Relaxed structures from a DFT study of the gas-phase ligand exchange TaCp(CO)4 + AlCl3 → TaCl(CO)4 + AlCpCl2

They can include metastable forms and fragments. Learned potentials proposed many of the starting structures.

A free molecule (9 C, 5 H, 4 O and 1 Ta atoms, singlet), relaxed in ωB97X-D3(BJ):
19
pbc="F F F"
Ta -0.057 -0.312 -0.402
C 0.298 0.006 1.991
H 0.411 -0.845 2.663
C 1.349 0.668 1.302
H 2.409 0.422 1.366
C 0.777 1.722 0.532
H 1.324 2.438 -0.08
C -0.634 1.706 0.75
H -1.358 2.404 0.331
C -0.924 0.643 1.653
H -1.911 0.371 2.028
C 1.559 -0.886 -1.592
O 2.463 -1.184 -2.233
C -0.434 0.433 -2.311
O -0.64 0.87 -3.353
C 0.08 -2.393 -0.25
O 0.159 -3.533 -0.144
C -1.917 -1.067 -0.975
O -2.952 -1.466 -1.274

A free molecule (4 C, 1 Cl, 4 O and 1 Ta atoms, singlet), relaxed in ωB97X-D3(BJ):
10
pbc="F F F"
Ta 0.509 0.517 0.63
C -1.073 -0.726 1.123
O -1.941 -1.403 1.442
C 0.962 -1.417 0.046
O 1.252 -2.487 -0.247
C 0.837 0.486 -1.414
O 1.056 0.5 -2.54
C -1.199 1.177 -0.339
O -2.14 1.585 -0.852
Cl 1.738 1.768 2.151

The reactants' complex (1 Al, 9 C, 3 Cl, 5 H, 4 O and 1 Ta atoms, singlet), relaxed in ωB97X-D3(BJ):
23
pbc="F F F"
Ta -0.072 0.346 -0.813
C 0.429 0.936 1.479
H 0.643 0.154 2.207
C 1.38 1.587 0.65
H 2.455 1.407 0.657
C 0.689 2.528 -0.172
H 1.145 3.209 -0.89
C -0.698 2.448 0.148
H -1.493 3.058 -0.28
C -0.852 1.458 1.166
H -1.787 1.15 1.635
C 1.608 -0.355 -1.892
O 2.516 -0.772 -2.443
C -0.561 0.759 -2.848
O -0.826 1.018 -3.925
C 0.046 -1.597 -0.473
O 0.097 -2.753 -0.152
C -1.996 -0.492 -1.067
O -3.02 -0.984 -1.172
Al 0.078 -3.239 1.715
Cl -0.101 -5.321 1.714
Cl -1.596 -2.127 2.387
Cl 1.914 -2.419 2.369

An intermediate (1 Al, 9 C, 3 Cl, 5 H, 4 O and 1 Ta atoms, singlet), relaxed in ωB97X-D3(BJ):
23
pbc="F F F"
Ta -0.194 -0.934 -0.961
C 0.794 0.71 2.107
H 1.521 0.443 2.886
C 1.189 0.7 0.687
H 2.026 0.12 0.291
C 0.534 1.754 0.053
H 0.664 2.067 -0.984
C -0.276 2.444 1.017
H -0.936 3.284 0.796
C -0.08 1.868 2.252
H -0.542 2.181 3.192
C 1.195 -0.19 -2.291
O 1.95 0.267 -3.028
C -1.169 0.214 -2.375
O -1.722 0.834 -3.167
C 0.842 -2.474 -1.879
O 1.4 -3.345 -2.375
C -1.541 -2.163 -1.94
O -2.298 -2.814 -2.502
Al -0.507 -0.798 2.212
Cl -1.223 -1.298 4.113
Cl -2.092 -0.428 0.75
Cl 0.463 -2.443 1.146
